Q: What does PBE0-D3(BJ)/SMD//B3LYP-D4 give for HF-induced Ge-H bond rupture in the GeH2(SiH3)-H cluster of SiGe, with H3O⁺, in water (3 further explicit waters, etchant at 1 mol/L, its parts already together, direct path with no adduct) (remark: this method missed its lab check; the change with temperature is unreliable; ωB97M-V's barriers for Ge and SiGe are far above those from measured etch rates)?
A: The log10 of the Eyring rate per bond in s⁻¹ (80 °C, 1 mol/L of preassociated etchant) is -7.8.

Task: estimate the ωB97M-V/C-PCM//B3LYP-D4 result for the aqueous cleavage of the Si-Sb bond of SiH2(OH)-SbH2 (a cluster model of antimony-doped silicon) by F⁻ with NH4⁺ (3 further explicit waters, etchant at 1 mol/L, its parts already together, associative path) (remark: this method missed its lab check; the change with temperature is unreliable; the vibrations don't confirm a saddle).
Answer: log10 of the Eyring rate per bond in s⁻¹ (80 °C, 1 mol/L of preassociated etchant) 5.7

Q: What does ωB97M-V/C-PCM//B3LYP-D4 give for the wet-etch step in which HBr in water breaks the Al-As bond of the AlAs cluster model Al(OH)2(H2O)-AsH2 (3 further explicit waters, etchant at 1 mol/L, its parts already together, direct path with no adduct) (remark: this method missed its lab check; the change with temperature is unreliable; the metal has fewer neighbors than in many solids, so may react far more easily than its film; the metal may hold too few waters; ωB97M-V's barriers on metals are below measured ones)?
A: The log10 of the Eyring rate per bond in s⁻¹ (80 °C, 1 mol/L of preassociated etchant) is 3.6.

Task: estimate the LC-ωPBE-D3(BJ)/SMD//B3LYP-D4 result for the aqueous cleavage of the B-O bond of B(OH)2-OSi(OH)3 (a cluster model of borosilicate glass) by HF2⁻ (4 further explicit waters, etchant at 1 mol/L, associative path) (remark: this method missed its lab check; the change with temperature is unreliable).
Answer: log10 of the Eyring rate per bond in s⁻¹ (80 °C, 1 mol/L of etchant) 5.0